DFT results

We ran r2SCAN+rVV10 on the reaction AsH3(g) + Cl* → AsH2* + HCl(g) (exchange with a surface group; the two bonds swap partners) at a surface Ge atom on chlorine-passivated germanium (111) surface (1.25 nm² surface cell) and found that its As-Ge bond length of the newly formed bond in the product is 2.44 Å.